Simulation summary

We ran LAK on r2SCAN geometries on an O atom (bonded to 1 In, 2 Ga and 1 Zn; to 1 In, 1 Ga and 1 Zn without the defect; 2.67 Å from the defect) at an O vacancy holding one H (charge +1; as H on metal; the missing O was bonded to 1 In and 2 Zn; nearest metals Zn at 1.8 Å, In at 2.2 Å, Zn at 2.3 Å, In at 2.8 Å and Ga at 3.1 Å) in amorphous InGaZnO4 (cooled at 270 K/ps) (remark: such values missed their lab check; a learned potential made the glass; includes a lasting rearrangement of the glass) and found that its quadrupole coupling C_Q of ¹⁷O is -3.59 MHz.

We ran DFT (r2SCAN) on an O atom (bonded to 2 In, 1 Ga and 1 Zn; 3.03 Å from the defect) at an O vacancy holding one H (charge +1; as H on metal; the missing O was bonded to 1 In, 2 Ga and 1 Zn; nearest metals Ga at 1.8 Å, Zn at 1.9 Å, In at 2.6 Å, Ga at 2.9 Å and Ga at 3.3 Å) in amorphous indium gallium zinc oxide with an atomic ratio of In:Ga:Zn = 1:3:6 (remark: such values missed their lab check; a learned potential made the glass; includes a lasting rearrangement of the glass; the sign means little, as η is near 1) and found that its quadrupole coupling C_Q of ¹⁷O is 4.17 MHz and its field-gradient asymmetry η is 0.97.

We ran LAK on r2SCAN geometries on an O atom (bonded to 3 In and 1 Zn; 2.77 Å from the defect) at interstitial H (charge -1; as H on metal; nearest metals In at 1.8 Å, Zn at 2.3 Å, Zn at 2.7 Å, Zn at 2.9 Å and Zn at 3.0 Å) in amorphous In-Zn mixed oxide with a molar In-to-Zn ratio of 1:1 (remark: such values missed their lab check; a learned potential made the glass; usually not the lowest form at this charge; includes a lasting rearrangement of the glass) and found that its quadrupole coupling C_Q of ¹⁷O is 1.86 MHz.

We ran LAK on r2SCAN geometries on an O atom (bonded to 4 Zn; 3.66 Å from the defect) at interstitial H (charge +1; as a hydroxyl; nearest metals Zn at 2.5 Å, Zn at 2.7 Å, Zn at 2.8 Å, Ga at 2.8 Å and Ga at 3.1 Å) in amorphous Ga-Zn mixed oxide with a molar Ga-to-Zn ratio of 1:2 (remark: such values missed their lab check; a learned potential made the glass; includes a lasting rearrangement of the glass) and found that its quadrupole coupling C_Q of ¹⁷O is 1.82 MHz.

When an O atom (bonded to 4 In at 2.13 to 2.31 Å) in In2O3 in the amorphous state (melt-quench model no. 4, without defects) is calculated with DFT (r2SCAN) (remark: such values missed their lab check; a learned potential made the glass), the quadrupole coupling C_Q of ¹⁷O is 1.95 MHz and the field-gradient asymmetry η is 0.83.

We ran LAK on r2SCAN geometries on an O atom (bonded to 2 In and 2 Ga; to 2 In and 1 Ga without the defect; 2.46 Å from the defect) at an O vacancy holding one H (charge -1; as H on metal; the missing O was bonded to 1 In and 2 Ga; nearest metals Ga at 1.7 Å, Ga at 1.9 Å, In at 2.0 Å, In at 3.2 Å and Ga at 3.2 Å) in amorphous In-Ga mixed oxide with a molar In-to-Ga ratio of 3:1 (remark: such values missed their lab check; a learned potential made the glass; it may ionize in a larger cell; metals trap two of the electrons, and in HSE06 such forms are almost never as stable as charge +1) and found that its quadrupole coupling C_Q of ¹⁷O is -2.59 MHz.

When an O atom (bonded to 2 In and 2 Zn; to 3 In and 1 Zn without the defect; 1.95 Å from the defect) at an O vacancy (charge +2; the missing O was bonded to 2 In and 1 Zn; nearest metals Zn at 2.0 Å, In at 2.4 Å, In at 2.6 Å, In at 3.1 Å and Zn at 3.1 Å) in amorphous indium gallium zinc oxide with an atomic ratio of In:Ga:Zn = 4:2:3 is calculated with HSE06 on r2SCAN geometries (remark: such values missed their lab check; a learned potential made the glass), the quadrupole coupling C_Q of ¹⁷O is 2.20 MHz.

We ran HSE06 on r2SCAN geometries on an O atom (bonded to 2 Ga and 2 Zn; 3.48 Å from the defect) at interstitial H (charge -1; as a hydroxyl; nearest metals Zn at 2.5 Å, In at 2.6 Å, Ga at 2.6 Å, Zn at 2.6 Å and Zn at 2.7 Å) in amorphous indium gallium zinc oxide with an atomic ratio of In:Ga:Zn = 2:1:2 (remark: such values missed their lab check; a learned potential made the glass; it may ionize in a larger cell; metals trap two of the electrons, and in HSE06 such forms are almost never as stable as charge +1) and found that its quadrupole coupling C_Q of ¹⁷O is 1.75 MHz.